First-principles data

C15b Laves phase Ni$_4$MgCa | r2SCAN | plasma energy 3.27 eV | RMS Fermi velocity 2.85 ×10⁵ m/s | product of electrical resistivity ρ and carrier mean free path λ 15.6 ×10⁻¹⁶ Ω m² | spin polarization P of the electric current 20 %
Bi$_5$Ba$_8$S [I-4, tetragonal] | r2SCAN+rVV10 | plasma energy 1.32 eV | RMS Fermi velocity 2.08 ×10⁵ m/s | product of electrical resistivity ρ and carrier mean free path λ 64.1 ×10⁻¹⁶ Ω m² | ω$_p$,min 1.32 eV | largest principal value of ω$_p$ 1.33 eV | ρ × λ (best axis) 63.8 ×10⁻¹⁶ Ω m²
FeMoV$_2$ [P4/mmm, tetragonal] | r2SCAN | plasma energy 5.63 eV | RMS Fermi velocity 5.17 ×10⁵ m/s | product of electrical resistivity ρ and carrier mean free path λ 8.77 ×10⁻¹⁶ Ω m² | ω$_p$,min 5.59 eV | largest principal value of ω$_p$ 5.73 eV | ρ × λ (best axis) 8.71 ×10⁻¹⁶ Ω m²
CaIr4Sn6 [I-42m] | r2SCAN | plasma energy 2.98 eV | RMS Fermi velocity 6.20 ×10⁵ m/s | product of electrical resistivity ρ and carrier mean free path λ 36.1 ×10⁻¹⁶ Ω m² | ω$_p$,min 1.73 eV | largest principal value of ω$_p$ 3.44 eV | ρ × λ (best axis) 28.1 ×10⁻¹⁶ Ω m²
SrNi5Ge2 [Immm] | r2SCAN | plasma energy 3.49 eV | RMS Fermi velocity 3.38 ×10⁵ m/s | product of electrical resistivity ρ and carrier mean free path λ 15.0 ×10⁻¹⁶ Ω m² | ω$_p$,min 2.88 eV | largest principal value of ω$_p$ 4.35 eV | ρ × λ (best axis) 10.5 ×10⁻¹⁶ Ω m²
NiFe [P6$_3$/mmc, hexagonal] | r2SCAN | plasma energy 6.80 eV | RMS Fermi velocity 4.62 ×10⁵ m/s | product of electrical resistivity ρ and carrier mean free path λ 6.41 ×10⁻¹⁶ Ω m² | ω$_p$,min 6.49 eV | largest principal value of ω$_p$ 6.94 eV | ρ × λ (best axis) 5.96 ×10⁻¹⁶ Ω m²
CuNi [P4/nmm, tetragonal] | r2SCAN | plasma energy 6.39 eV | RMS Fermi velocity 5.30 ×10⁵ m/s | product of electrical resistivity ρ and carrier mean free path λ 7.96 ×10⁻¹⁶ Ω m² | ω$_p$,min 6.24 eV | largest principal value of ω$_p$ 6.46 eV | ρ × λ (best axis) 7.48 ×10⁻¹⁶ Ω m²
Ti3Ru2Ag [P4/mmm] | r2SCAN | plasma energy 3.79 eV | RMS Fermi velocity 3.57 ×10⁵ m/s | product of electrical resistivity ρ and carrier mean free path λ 13.3 ×10⁻¹⁶ Ω m² | ω$_p$,min 3.17 eV | largest principal value of ω$_p$ 4.07 eV | ρ × λ (best axis) 11.6 ×10⁻¹⁶ Ω m²
cubic NiP2 [Pa-3] | r2SCAN | plasma energy 0.78 eV | RMS Fermi velocity 2.38 ×10⁵ m/s | product of electrical resistivity ρ and carrier mean free path λ 216 ×10⁻¹⁶ Ω m²
Zn$_2$RuHf$_3$ [P4/mmm, tetragonal] | r2SCAN | plasma energy 2.20 eV | RMS Fermi velocity 3.98 ×10⁵ m/s | product of electrical resistivity ρ and carrier mean free path λ 42.1 ×10⁻¹⁶ Ω m² | ω$_p$,min 2.03 eV | largest principal value of ω$_p$ 2.52 eV | ρ × λ (best axis) 31.4 ×10⁻¹⁶ Ω m²
PdSrBaSi$_3$ [Fmmm, orthorhombic] | r2SCAN | plasma energy 2.61 eV | RMS Fermi velocity 3.45 ×10⁵ m/s | product of electrical resistivity ρ and carrier mean free path λ 30.4 ×10⁻¹⁶ Ω m² | ω$_p$,min 1.43 eV | largest principal value of ω$_p$ 3.20 eV | ρ × λ (best axis) 20.5 ×10⁻¹⁶ Ω m²
IrSrP [P2$_1$3, cubic] | r2SCAN | plasma energy 2.59 eV | RMS Fermi velocity 5.12 ×10⁵ m/s | product of electrical resistivity ρ and carrier mean free path λ 37.8 ×10⁻¹⁶ Ω m²